Calculated properties

r2SCAN+SOC gives holes in clinopyroxene-type LiVO$_3$ (remark: The holes are so heavy that they may hop rather than move in bands, which the calculation assumes) a Seebeck coefficient at 900 K (doping 1e+18 per cm³) of 858 μV/K, a Seebeck coefficient at 900 K (doping 1e+19 per cm³) of 660 μV/K, a Seebeck coefficient at 900 K (doping 1e+20 per cm³) of 461 μV/K and a Seebeck coefficient at 900 K (doping 1e+21 per cm³) of 263 μV/K.
r2SCAN+SOC predicts that holes in Sr$_2$SnS$_3$ (Immm) has a Seebeck coefficient at 900 K (doping 1e+18 per cm³) of 711 μV/K, a Seebeck coefficient at 900 K (doping 1e+19 per cm³) of 513 μV/K, a Seebeck coefficient at 900 K (doping 1e+20 per cm³) of 314 μV/K and a Seebeck coefficient at 900 K (doping 1e+21 per cm³) of 108 μV/K.
HSE06+SOC predicts that holes in K2Se2 (P-62m) has a Seebeck coefficient at 900 K (doping 1e+18 per cm³) of 726 μV/K, a Seebeck coefficient at 900 K (doping 1e+19 per cm³) of 530 μV/K, a Seebeck coefficient at 900 K (doping 1e+20 per cm³) of 335 μV/K and a Seebeck coefficient at 900 K (doping 1e+21 per cm³) of 164 μV/K.
r2SCAN+SOC gives holes in Sr$_2$YNbO$_6$ (P2$_1$/c) (remark: The holes are so heavy that they may hop rather than move in bands, which the calculation assumes) a Seebeck coefficient at 900 K (doping 1e+18 per cm³) of 909 μV/K, a Seebeck coefficient at 900 K (doping 1e+19 per cm³) of 711 μV/K, a Seebeck coefficient at 900 K (doping 1e+20 per cm³) of 513 μV/K and a Seebeck coefficient at 900 K (doping 1e+21 per cm³) of 316 μV/K.
HSE06+SOC gives holes in CaYCuTe$_2$Se (Cmcm) a Seebeck coefficient at 900 K (doping 1e+18 per cm³) of 559 μV/K, a Seebeck coefficient at 900 K (doping 1e+19 per cm³) of 376 μV/K, a Seebeck coefficient at 900 K (doping 1e+20 per cm³) of 207 μV/K and a Seebeck coefficient at 900 K (doping 1e+21 per cm³) of 84 μV/K.
r2SCAN+SOC predicts that holes in CaSi7N10 (Pc) has a Seebeck coefficient at 900 K (doping 1e+18 per cm³) of 804 μV/K, a Seebeck coefficient at 900 K (doping 1e+19 per cm³) of 605 μV/K, a Seebeck coefficient at 900 K (doping 1e+20 per cm³) of 407 μV/K and a Seebeck coefficient at 900 K (doping 1e+21 per cm³) of 212 μV/K.
HSE06+SOC gives negative charge carriers (e⁻) in SrAl$_2$O$_4$ (P2$_1$) a Seebeck coefficient at 900 K (doping 1e+18 per cm³) of -528 μV/K, a Seebeck coefficient at 900 K (doping 1e+19 per cm³) of -331 μV/K and a Seebeck coefficient at 900 K (doping 1e+20 per cm³) of -150 μV/K.
r2SCAN+SOC predicts that electrons in KMgBO3 (P213) has a Seebeck coefficient at 900 K (doping 1e+18 per cm³) of -557 μV/K, a Seebeck coefficient at 900 K (doping 1e+19 per cm³) of -360 μV/K and a Seebeck coefficient at 900 K (doping 1e+20 per cm³) of -175 μV/K.
HSE06+SOC predicts that holes in cubic AlAs has a Seebeck coefficient at 900 K (doping 1e+18 per cm³) of 677 μV/K, a Seebeck coefficient at 900 K (doping 1e+19 per cm³) of 480 μV/K, a Seebeck coefficient at 900 K (doping 1e+20 per cm³) of 288 μV/K and a Seebeck coefficient at 900 K (doping 1e+21 per cm³) of 133 μV/K.
HSE06+SOC predicts that negative charge carriers (e⁻) in AuOF (R$\bar{3}$) has a Seebeck coefficient at 900 K (doping 1e+18 per cm³) of -732 μV/K, a Seebeck coefficient at 900 K (doping 1e+19 per cm³) of -533 μV/K, a Seebeck coefficient at 900 K (doping 1e+20 per cm³) of -335 μV/K and a Seebeck coefficient at 900 K (doping 1e+21 per cm³) of -136 μV/K.
r2SCAN+SOC gives holes in CdBeS$_2$ (I$\bar{4}$2d) a Seebeck coefficient at 900 K (doping 1e+18 per cm³) of 753 μV/K, a Seebeck coefficient at 900 K (doping 1e+19 per cm³) of 555 μV/K, a Seebeck coefficient at 900 K (doping 1e+20 per cm³) of 360 μV/K and a Seebeck coefficient at 900 K (doping 1e+21 per cm³) of 180 μV/K.
HSE06+SOC gives negative charge carriers (e⁻) in Ag$_2$SeO$_3$ (P2$_1$/c) a Seebeck coefficient at 900 K (doping 1e+18 per cm³) of -628 μV/K, a Seebeck coefficient at 900 K (doping 1e+19 per cm³) of -430 μV/K, a Seebeck coefficient at 900 K (doping 1e+20 per cm³) of -237 μV/K and a Seebeck coefficient at 900 K (doping 1e+21 per cm³) of -75 μV/K.